Computed values

hafnium indium carbide MAX phase [P6_3/mmc], geometry optimized at the r²SCAN level | r²SCAN + Boltzmann transport with a constant mean free path (remark: not checked against measurements) | three-axis average of the transverse orbital MR at a field-mean free path product of 100 T nm 1.5 % | three-axis average of the transverse orbital MR at a field-mean free path product of 1000 T nm 53 % | orbital magnetoresistance with field parallel to current (average of three axes, B times mean free path = 100 T nm) 0.29 % | orbital magnetoresistance with field parallel to current (average of three axes, B times mean free path = 1000 T nm) 5.7 %
gas-phase reaction e + CoCl2(OH) → OH⁺ + CoCl2 + 2e | B2GP-PLYP-D3(BJ)//ωB97X-D3(BJ) (remark: not checked against measurements) | thermodynamic threshold (T = 0 K) 14.68 eV
N_O in amorphous In-Ga-Zn-O (In:Ga:Zn = 1:3:2), O site with d(O–Ga) = 1.79 Å, d(O–Zn) = 1.94, 2.10 Å and d(O–In) = 2.41 Å in the defect-free cell, εF at CBM, μ = ½E(N2) and ½E(O2) | DD-PBE0 (remark: a learned potential made the glass; not checked against measurements, and a related check on crystals missed; one site in one model; includes a lasting rearrangement of the glass) | E^f (q = +1) 6.25 eV
interstitial H2 molecule in 3:1:2 amorphous In-Ga-Zn oxide (ratio In:Ga:Zn), averaged over sites lining the voids | HSE06 + transition-state theory with r²SCAN prefactors (remark: a learned potential made the glass; not checked against measurements) | log10(Γ/s⁻¹) of the minimum-barrier H2 → H(metal) + hydroxyl transition, q = 0, T = 100 °C 5.0 | log10(Γ/s⁻¹) of the minimum-barrier H2 → H(metal) + hydroxyl transition, q = 0, T = 250 °C 6.9 | log10(Γ/s⁻¹) of the minimum-barrier H2 → H(metal) + hydroxyl transition, q = 0, T = 400 °C 8.0
the reaction Mo(CH2CHCH2)Cp(CO)2* → Mo(cyclo[CCHCHCHCH])(CH2CHCH2)(CO)2* + H* on Mo(110) precovered with 1.1 (Cp) per nm², 1.75 nm² cell | r²SCAN+rVV10//rev-vdW-DF2 (remark: the same calculation in rev-vdW-DF2 missed its lab check on clean surfaces' barriers; it may split as it lands) | activation barrier relative to the adsorbed reactant 0.96 eV
SiF/W(110), lateral cell area: 1.14 nm² | optB88-vdW//rev-vdW-DF2 | average formation energy per adsorbate at a coverage of 0.9 nm⁻², relative to gas-phase HF, SiH4 and H2 -2.72 eV | average formation energy per adsorbate at a coverage of 2.6 nm⁻², relative to gas-phase HF, SiH4 and H2 -2.77 eV | average formation energy per adsorbate at a coverage of 5.3 nm⁻², relative to gas-phase HF, SiH4 and H2 -2.71 eV | average formation energy per adsorbate at a coverage of 7.9 nm⁻², relative to gas-phase HF, SiH4 and H2 -2.62 eV | average formation energy per adsorbate at a coverage of 8.8 nm⁻², relative to gas-phase HF, SiH4 and H2 -2.56 eV | average formation energy per adsorbate at a coverage of 10.5 nm⁻², relative to gas-phase HF, SiH4 and H2 -2.46 eV
low-density amorphous InGaZnO4 (5.24 g/cm³), O atom (bonded to 1 In, 1 Ga and 1 Zn; 3.69 Å from the defect) at an O vacancy (charge +2; the missing O was bonded to 2 In, 1 Ga and 1 Zn; nearest metals Zn at 1.9 Å, Ga at 2.0 Å, In at 2.3 Å, In at 3.1 Å and In at 3.6 Å) | r²SCAN (remark: not checked against measurements; a learned potential made the glass; includes a lasting rearrangement of the glass; without the cell's charged background, about 0.2 eV higher per unit of positive charge; with the core hole its sign may differ) | initial-state O 1s core-level binding energy shift relative to the O average in the defect-free film -0.43 eV | O 1s binding energy shift in the initial-state approximation, relative to the same atom without the defect -0.56 eV
B_Ti in TiSi2(131) (C54 phase, Si/Ti termination, site depth 0.6 Å), boron atom shifts off its nominal site on relaxing, crystal axes a < b < c | rev-vdW-DF2 (remark: this method missed its lab check on pure metals; metastable, as a structure with a displaced host atom lies over 1 eV lower) | energy change on replacing one titanium atom with boron drawn from gaseous BH3 less 3/2 H2, the removed atom going to solid titanium 2.54 eV
reaction Mo((CH3)3CN)2(N(CH3)2)* → Mo((CH3)3CN)(N(CH3)2)* + (CH3)3CN* on Mo/N-terminated β-Mo2N(001) | RPBE//rev-vdW-DF2 (remark: the program warned about an electronic state; the barrier may be too low, as DFT didn't follow the whole path) | activation barrier relative to the adsorbed reactant 1.07 eV
monoclinic diarsenic triselenide [C2/m], boron interstitial defect (B_i), Δμi = 0 for all elements, relative to the elemental phases | r²SCAN+rVV10 with HSE06 band edges (remark: a lower state may be missing; not checked against measurements) | E_form (EF at midgap) 0.53 eV | ground-state defect charge for EF − EV = Eg/2 1 e
gas-phase dissociation TaCl5(NMe3) → TaCl4(NMe3) + Cl | PBE0-D3(BJ)//ωB97X-D3(BJ) (remark: not checked against measurements) | BDE(0 K) 3.49 eV
the gas-phase dissociative ionization e⁻ + PtHMe3 → PtHMe2 + CH3⁺ + 2 e⁻ | PBE0-D3(BJ)//ωB97X-D3(BJ) (remark: not checked against measurements) | thermodynamic threshold (T = 0 K) 11.76 eV
dissociation of SbF4 into SbF3 and F in the gas phase | B2GP-PLYP-D3(BJ)//ωB97X-D3(BJ) (remark: not checked against measurements) | BDE(0 K) 1.61 eV
the gas-phase dissociation V(NMe2)4 → V(NMe2)3 + NMe2 | B2GP-PLYP-D3(BJ)//ωB97X-D3(BJ) (remark: not checked against measurements) | BDE(0 K) 3.34 eV
a 5-atom Ru cluster on bare ZrN(100), lowest heaped or upright form | r²SCAN+rVV10 | minimum intra-cluster Ru-Ru bond length 2.48 Å | nearest-neighbor distance to a surface N atom 2.03 Å | overall charge state of the cluster from Bader charge analysis -1.87 e | net Hirshfeld spin moment of the cluster 3.0 μB | energy to detach the cluster from the support with its shape held frozen (positive if bound) 13.20 eV
amorphous SiO2 on amorphous InGaZnO4, In atom (bonded to 4 O at 2.09 to 2.15 Å and 1 F at 2.10 Å; bonded to the added F; 0.8 Å into the amorphous InGaZnO4 from the interface) at an O vacancy with added 2 F (charge 0; 1.3 Å into the amorphous InGaZnO4 from the interface) in a stack | r²SCAN ΔSCF on HSE06 geometries (remark: atoms' shifts narrowly missed their lab check; one small model of the interface) | XPS binding-energy shift of In 3d from the same atom's defect-free value 0.38 eV
SiOₓ (amorphous, x = 1.75, cell formula Si40O70), reaction Si-O + H2O → Si-OH + H-O of one molecule with one Si-O bond, at one 1.64 Å bond picked for a low transition state and for a low product, with the attacked Si bonded to 3 O and 1 Si, and the leaving O to 2 Si at an angle of 139° to the bond, with the molecule beside it, before it reacts | r²SCAN+rVV10 (remark: the glass is a bond-switching model) | Si–O distance (attacked atom to leaving atom) 1.64 Å | distance from the molecule-derived O to the attacked Si site 3.26 Å | separation between the incoming molecule's O and the transferred H 0.97 Å | distance between the leaving O and the transferred H 3.02 Å
aqueous etching reaction in which HF acts with ethanoic acid to split the Si–N bond of Si(NH2)3-NH2 (a model cluster for Si3N4), associative reaction path, 1 M etchant as a preformed complex, 3 added explicit waters | ωB97M-V/SMD//B3LYP-D4 (remark: this method missed its lab check) | electronic complexation energy (reactant complex minus separated reactants) -72.0 kJ mol⁻¹ | relative electronic energy of TS1 (Si–F bond forming, separated reactants = 0) -75.4 kJ mol⁻¹ | electronic energy of INT1 (adduct) relative to the isolated reactants -122.4 kJ mol⁻¹ | electronic energy of the second saddle point (H transfer) relative to the separated-reactant asymptote -118.7 kJ mol⁻¹ | electronic energy of the addition intermediate Int2 relative to the separated-reactant asymptote -159.4 kJ mol⁻¹ | ΔE‡_elec (separated reactants → TS3, Si–O bond formation) -116.0 kJ mol⁻¹
reaction Ta(N(CH3)2)2N* → Ta(N(CH3)2)2* + N* on N-terminated ε-TaN(10-11) | harmonic transition-state theory on rev-vdW-DF2 (remark: this method missed its lab check on barriers; the saddle has no imaginary mode on a rigid slab) | log10 of the forward rate constant in s⁻¹ at 200 °C -3.8 | log10 of the forward rate constant in s⁻¹ at 300 °C -0.8 | log10 of the forward rate constant in s⁻¹ at 400 °C 1.2 | log10 of the backward rate constant in site⁻¹ s⁻¹ at 300 °C and unit coverages 9.7
adlayer of TaCp on Si-terminated TaSi2(10-12), lateral cell area: 1.53 nm² | rev-vdW-DF2 (remark: the surface itself rearranges; a forced packing, past saturation) | Φ at 4.6 adsorbates per nm² 3.57 eV | Bader net charge per adsorbed species (mean) at 4.6/nm² 0.41 e | Φ at 5.2 adsorbates per nm² 3.28 eV | Bader net charge per adsorbed species (mean) at 5.2/nm² 0.37 e
gas-phase ligand exchange SiCl4 + SiH2Cl2 → SiHCl3 + SiHCl3 | ωB97X-D3(BJ) | Si-H distance in the product (new bond) 1.47 Å | Si-H Mayer BO (bond formed, product) 0.94 | Si-Cl distance in the product (new bond) 2.03 Å | Si-Cl Mayer BO (bond formed, product) 1.22 | charge on the silicon centre in the product by Hirshfeld partitioning 0.35 e
gas-phase dissociative electron attachment e⁻ + YMe3 → YMe2 + CH3⁻ | r²SCAN-D4//ωB97X-D3(BJ) (remark: not checked against measurements) | thermodynamic threshold (T = 0 K) 2.70 eV
(2×2)-O_hcp/Ru(0001) at θ_O = 0.25, C atom (bonded to H, 2 C and Ru, and to Ru of the surface) of intact adsorbed RuCp2, at a coverage of 0.99/nm² | PBEsol ΔSCF on r²SCAN+rVV10 geometries (remark: not checked against measurements) | C 1s core-level shift relative to C bonded to H, 2 C and Ru in gas-phase RuCp2 (adsorbate-free surface's work function added) -0.30 eV
gas-phase reaction IrCp(CO)(PH3) → IrCp(CO) + PH3 | PBE0-D3(BJ) | interatomic distance from iridium to the phosphorus atom of the leaving ligand in the reactant 2.200 Å | total Mayer-Wiberg bond order to the leaving ligand 0.77 | relaxed force constant of the cleaved bond, before cleavage 281 N/m | Bader charge of the leaving ligand in the reactant 0.26 e | electronic bond dissociation energy without fragment relaxation 276 kJ mol⁻¹